{"formula": "BiGaO2Te", "sg": "I4mm", "xc": "DFT-r2SCAN", "DOS near E_F (about ±0.2 eV) [states/eV per atom]": 0.192}